First-principles data

We ran r2SCAN on interstitial Ni in amorphous As$_2$Se$_3$ (E$_F$ − E$_{VBM}$ = E$_g$/2) (remark: this method missed its lab check; a learned potential made the glass; the guest binds to a flaw of the glass in some cells) and found that its ground-state charge state is 0.00 e.
When Cu_i at the 30° Al-core Shockley partial in AlSb (aluminum antimonide) in F-43m (Burgers vector 1/6⟨112⟩, line along ⟨110⟩, glide plane (111), core structure: glide set, with its core atoms paired along the line, one defect per 17.5 Å of line) is calculated with HSE06 on r2SCAN geometries (remark: not checked against measurements), the stable q (core site, E$_F$ − E$_V$ = E$_g$/2) is 1 e, the ground-state charge of the defect in bulk material away from the dislocation, E$_F$ at the middle of the band gap is 1 e and the +1/-1 charge-state transition energy in the bulk crystal, away from the dislocation, referenced to the bulk valence band edge is 1.24 eV.
When magnesium on the silicon sublattice at the Si core of a basal 90° Shockley partial in SiC (silicon carbide) in P6$_3$mc (4H polytype, Burgers vector 1/3⟨1-100⟩, line along ⟨11-20⟩, glide plane (0001), core structure: glide set, with the double-period reconstruction, one defect per 12.3 Å of line) is calculated with HSE06 on r2SCAN geometries (remark: not checked against measurements), the stable q (core site, E$_F$ − E$_V$ = E$_g$/2) is 0.00 e, the ground-state charge of the defect in bulk material away from the dislocation, E$_F$ at the middle of the band gap is -2 e, the ε(+2/+1) − E$_{VBM}$,bulk at the core is 0.86 eV, the ε(+1/0) − E$_{VBM}$,bulk at the core is 0.91 eV, the ε(0/-2) − E$_{VBM}$,bulk at the core is 1.83 eV and the +1/0 charge-state transition energy in the bulk crystal, away from the dislocation, referenced to the bulk valence band edge is 0.32 eV.
We ran r2SCAN+rVV10 on r2SCAN geometries on an extra Sn atom in amorphous Ta3N5 (Fermi level at mid-gap) (remark: not checked against measurements; a learned potential made the glass) and found that its ground-state charge state is 4 e.